Calculated properties

low-density amorphous InGaZnO4 (5.24 g/cm³), O atom (bonded to 3 Ga at 1.82 to 1.90 Å), defect-free, quenched sample 6 by r2SCAN (remark: such values missed their lab check; a learned potential made the glass) -> quadrupole coupling C_Q of ¹⁷O 5.43 MHz, field-gradient asymmetry η 0.13